Simulation summary

Compound, Symmetry, Theory, Remark, ΔH_mix relative to NbCu2 (P6/mmm) and NbAg2 (P6/mmm) [meV per atom]
NbCuAg, "P63/mmc, hexagonal", rSCAN, doubtful: it includes the strain energy of another functional's geometry, 32.10